Computed values

1. lead sesquioxide (Pb2O3) (space group P2_1/c), (0 1 0)-oriented surface, 5.8 Å thick film: HSE06@PBE EA 4.33 eV
2. CrFe2 (space group P-3m1): vdW-DF magnetic moment 1.21 Bohr magnetons per atom